DFT results

Task: estimate the r2SCAN+U+rVV10 result for Mn2LiRbI8 [P-3, no. 147].
Answer: absolute local spin moment on Mn including SOC 4.36 μ_B and net spin moment with SOC 8.26 μB per formula unit

Task: estimate the r2SCAN+rVV10 result for CmAs [Fm-3m].
Answer: absolute local spin moment on curium including SOC 6.62 μ_B and net spin moment with SOC 6.83 μB per formula unit

Task: estimate the r2SCAN+rVV10 result for WCu3Te4 [P-43m, no. 215].
Answer: absolute local spin moment on W including SOC 0.43 μ_B and net spin moment with SOC 0.74 μB per formula unit

Task: estimate the r2SCAN result for InCuFrF6 [Imma, no. 74].
Answer: absolute local spin moment on Cu including SOC 0.76 μ_B